{"compound": "uncovered (0001) face of ruthenium", "system": "Mo atom (in MoO2; bonded to 2 O, and to 2 Ru of the surface) of the adsorbed product of the step MoO2Cl* → MoO2* + Cl* (earlier: MoO2Cl2 dissociates at its bond to Cl), adsorption density 0.99 nm⁻²", "method": "r2SCAN ΔSCF on r2SCAN+rVV10 geometries", "remark": "not checked against measurements; the product may have lower forms; less sure for a transition metal in a compound", "core-level Mo 3d5/2 binding-energy shift (relative to Mo bonded to 2 O and 2 Cl in gaseous MoO2Cl2, after adding the adsorbate-free surface's work function) [eV]": -5.85, "initial-state part of the Mo 3d5/2 shift (relative to Mo bonded to 2 O and 2 Cl in gaseous MoO2Cl2, after adding the adsorbate-free surface's work function) [eV]": -2.21, "final-state (screening) part of the Mo 3d5/2 shift (relative to Mo bonded to 2 O and 2 Cl in gaseous MoO2Cl2, after adding the adsorbate-free surface's work function) [eV]": -3.64}
{"compound": "glassy InGaZnO₄", "system": "Ga atom (bonded to 6 O; to 5 O without the defect; 2.66 Å from the defect) at interstitial H (charge -1; as a hydroxyl; nearest metals Ga at 2.2 Å, Ga at 2.5 Å, Ga at 2.7 Å, Zn at 2.8 Å and In at 3.0 Å)", "method": "LAK on r2SCAN geometries", "remark": "such values missed their lab check; a learned potential made the glass; metals trap two of the electrons, and in HSE06 such forms are almost never as stable as charge +1; includes a lasting rearrangement of the glass", "quadrupole coupling C_Q of ⁷¹Ga [MHz]": -19.8}
{"compound": "a-InGaZnO (In:Ga:Zn = 10:1:1)", "system": "O atom (bonded to 2 In and 1 Ga; 2.77 Å from the defect) at an O vacancy holding one H (charge +1; as H on metal; the missing O was bonded to 3 In; nearest metals In at 1.8 Å, In at 2.2 Å, In at 2.3 Å, In at 3.2 Å and In at 3.6 Å)", "method": "r2SCAN meta-GGA", "remark": "such values missed their lab check; a learned potential made the glass", "quadrupole coupling C_Q of ¹⁷O [MHz]": 5.68, "field-gradient asymmetry η": 0.52}
{"compound": "gaseous AlCl3(NH3)", "method": "PBE0-D3(BJ)", "Al-Cl distance (centre to ligand) [Å]": 2.111, "Al-N distance (centre to ligand) [Å]": 1.994, "intrinsic atomic orbital charge on the central Al [e]": 0.99, "Bader charge on the central Al [e]": 2.44}